DFT (PBEsol) gives SrCu3O4 (Cmmm) a net spin moment of 0.05 μB per atom.

HISS gives the Sb_Si defect (site 1 of 2) in AgLaCaSi3 (Fmmm, #69) (substituted fraction x = 1/12) a near-Fermi-level density of states (DOS, window half-width ≈ 0.4 eV) of 0.304 states/eV per atom.

vdW-DF-cx gives FeTa2O6 (C2/m) a maximum site-projected spin moment of 3.584 μB. When FeTa2O6 (P42/mnm) is measured, the ordered moment is 4.08 μB (for Fe).

MACE-MPA-0 (machine-learned potential) predicts that Te substituting for P in In3NP2 (I-4m2) (1 in 10) has a substitution energy E_sub of 0.07 eV.

HSEsol gives AlAg2Mn2S6 (C2/m, #12) a net spin moment of 0.64 μB per atom.

PBEsol+DMFT predicts that Nb4Ta3CN6 (I4mm, #107) has a highest long-lived on-site d-electron moment in the paramagnetic (PM) phase of 0.107 μB and a max. instantaneous d moment of 1.593 μB.

TM gives the (110) face of BiSc3Te2 (I4/mmm, #139) (11.7 Å slab) a work function Φ of 3.57 eV.

HSE06 hybrid DFT gives the neutral V_Mg defect (site 2 of 4) in Zn4YMg8 (C2/m, #12) (pure-element reservoirs, 52-atom supercell) (remark: doubtful: it includes the strain energy of another functional's geometry) a defect formation enthalpy ΔHf of 1.09 eV.

r2SCAN meta-GGA gives the (001) surface of Sc2Ge (P4/nmm) (7.4 Å film) an E_surf of 0.98 J/m2.

r2SCAN+rVV10 predicts that the neutral Cr_Sc defect in Cr2VScO6 (R3, #146) (40-atom simulation cell) has a total magnetic moment per cell of 13 μB and a maximum site-projected spin moment of 2.564 μB.

r2SCAN meta-GGA gives the Pd_Ni defect (site 2 of 2) in Ni2MgSbO6 (R3, #146) (substituted fraction x = 1/8) a substitution energy E_sub of 1.42 eV.

r2SCAN+D3(BJ) predicts that the Cl_S defect (next to 2 Hf and 1 V) in VZrHf2S8 (P2/m, #10) (substituted fraction x = 1/16) has a cell length a of 6.210 Å, a cell length b of 3.585 Å, a c of 11.64 Å, a mean dopant-site bond length (CN = 3) of 2.618 Å and a volume change per atom of 1.378 %.

DFT (PBEsol) predicts that Sc3SiS2 (C2/m) has a near-Fermi-level density of states (DOS, window half-width ≈ 0.4 eV) of 0.326 states/eV per atom.

DFT (PBEsol) gives PbY2Te4 (C2/m, #12) a CBM effective mass of 0.27 m₀.

DFT (PBEsol) gives HgCdOSe (Pca2_1, #29) a cell length a of 6.690 Å, a cell length b of 7.917 Å and a c of 6.386 Å.

DFT (PBEsol) gives the Ni_Li defect (3-fold site) in anticotunnite dilithium oxide (substituted fraction x = 1/32) a total magnetic moment per cell of 1 μB and a maximum site-projected spin moment of 0.866 μB.

r2SCAN meta-GGA predicts that GaRh2V (I4/mmm, #139) has a cell length a of 3.972 Å and a c of 6.887 Å.

SCAN+rVV10 predicts that a (110) film of RhPdZnGa (about 8 Å thick, with Cd for the outermost Ga) (remark: doubtful) has a work function Φ of 4.66 eV.

SOGGA predicts that the neutral Ca_Zn defect (8-fold site) in Zn6Au3Ca2 (P31m, #157) (33-atom simulation cell) has a near-Fermi-level density of states (DOS, window half-width ≈ 0.4 eV) of 0.404 states/eV per atom.

optB86b-vdW gives the (100) surface of Ta4Mo3 (C2/m) (10.1 Å film) a calculated bandgap of 0.00 eV.

TM predicts that the neutral V_Zn defect in ZnNi6Ti (P4/mmm, #123) (pure-element reservoirs, 32-atom supercell) (remark: doubtful: it includes the strain energy of another functional's geometry) has a defect formation enthalpy ΔHf of 2.85 eV.

HSE06 hybrid DFT predicts that the (11-20) face of ordered K0.5Na0.5CdSb (P-3m1, #164) (7.2 Å slab) has an electron affinity χ of 3.59 eV.

HSE06 hybrid DFT predicts that the (010) face of Pd2Ta (Immm, #71) (5.8 Å slab) has a calculated bandgap of 0.00 eV.

r2SCAN+D3(BJ) predicts that an ultrathin sheet of bismuth tellurium chloride (BiTeCl) (P6_3mc, #186) (3-layer) (remark: doubtful) has an ionization potential (IP) of 4.43 eV.

r2SCAN meta-GGA gives the (101) face of Sc6C2Bi3 (I4/mmm, #139) (4.3 Å slab) an E_surf of 0.97 J/m2.

HSEsol gives the (11-20) surface of Cd4HgSe5 (R3m) (6.5 Å film) a calculated minimum direct band gap of 2.028 eV.

r2SCAN+D3(BJ) gives H4MnSOCl2 (C2, #5) a formation enthalpy of -0.96 eV atom⁻¹.

SOGGA gives VTi2WC4 (R3m, #160) (remark: doubtful: it includes the strain energy of another functional's geometry) a formation enthalpy of -0.58 eV atom⁻¹.

PBE0 predicts that Ba2CuWO6 (I4/mmm) (remark: doubtful) has a calculated maximum gap around the Fermi energy of 3.768 eV.

r2SCAN+SOC predicts that the neutral V_In defect (next to 1 Hg, 2 Se and 3 Te) in HgIn4SeTe2 (P2/m, #10) (pure-element reservoirs, 32-atom supercell) (remark: doubtful: it includes the strain energy of another functional's geometry) has a defect formation enthalpy ΔHf of 0.57 eV.

BEEF-vdW predicts that Ir3YB2 (P6/mmm, #191) has an elastic stiffness c33 of 346.2 GPa, an elastic stiffness c44 of 123.0 GPa, a νH of 0.271, a speed of sound (longitudinal, polycrystalline) of 5.452 km/s, a transverse acoustic velocity vT in polycrystalline form of 3.055 km/s and a Debye temperature ΘD from the average sound velocity of 423.6 K.

DFT (PBEsol) predicts that the neutral N_P defect in Ga4N2PAs (Cm, #8) (pure-element reservoirs, 32-atom supercell) has a defect formation enthalpy ΔHf of -0.16 eV.